Calculated properties

According to r2SCAN on r2SCAN+rVV10 geometries, a surface Mo atom (bonded to 10 Mo, and to N of the adsorbate; 0.1 Å above the adsorbate-free surface's top heavy atom) beside intact adsorbed NF3 on bare Mo(110) surface (coverage 0.89 × 10¹⁴ cm⁻²) (remark: at best metastable, as a reacted form is lower) has a ground-state QTAIM charge of Mo of 0.09 e and a Bader charge of Mo with the core hole (hole charge included) of -0.34 e.